First-principles data

HSE06@PBE run on ordered SbSBr0.25I0.75 (Pm, no. 6), under uniaxial strain of +0.5% in the [001] direction (remark: doubtful: the step to a band edge, which was taken from another method's bands, may not hold here) finished: calculated bandgap energy = 2.21 eV
HSEsol run on GaIn2As3 (Cm, no. 8), ordered, space group Cm finished: calculated bandgap energy = 0.15 eV
B3LYP run on trigonal Te (P3221, no. 154), uniaxial [1-100] strain of +1%, laterally clamped finished: calculated bandgap energy = 0.66 eV; vs experiment: unstrained Te (hexagonal, P3121): band gap = 0.33 eV
PBE0@PBE run on AgYSTe (Pmm2, no. 25), +2% biaxial strain parallel to (001) finished: calculated bandgap energy = 1.58 eV